Calculations on CsGeF3 in R3m (compare: mixture) with PBE against the same mixture yield an energy above the competing phase assemblage with the Perdew-Burke-Ernzerhof functional of 32 meV atom⁻¹.

With PBE against the same mixture, we obtain for Zr2CuSb3 in P-4m2 (compare: mixture) an energy above the competing phase assemblage with the Perdew-Burke-Ernzerhof functional of 53 meV atom⁻¹.

With PBE against the same mixture, we obtain for CuZr3S6 in R-3 (compare: mixture) an energy above the competing phase assemblage with the Perdew-Burke-Ernzerhof functional of 42 meV atom⁻¹.

Calculations on tetragonal MnCuAs in P4/nmm (compare: mixture) with PBE against the same mixture yield an energy above the competing phase assemblage with the Perdew-Burke-Ernzerhof functional of 90 meV atom⁻¹.

With PBE against the same mixture, we obtain for La2H3Se in P-3m1 (compare: mixture) an energy above the competing phase assemblage with the Perdew-Burke-Ernzerhof functional of 53 meV atom⁻¹.

With PBE against the same mixture, we obtain for KGe3NbO9 in P-6c2 (compare: mixture) an energy above the competing phase assemblage with the Perdew-Burke-Ernzerhof functional of -40 meV atom⁻¹.

Calculations on rhombohedral double perovskite Ba2BiTaO6 (compare: mixture) with PBE against the same mixture yield an energy above the competing phase assemblage with the Perdew-Burke-Ernzerhof functional of 6 meV atom⁻¹.

With PBE against the same mixture, we obtain for Rb2NiMnBr6 in Fm-3m (compare: mixture) an energy above the competing phase assemblage with the Perdew-Burke-Ernzerhof functional of 28 meV atom⁻¹.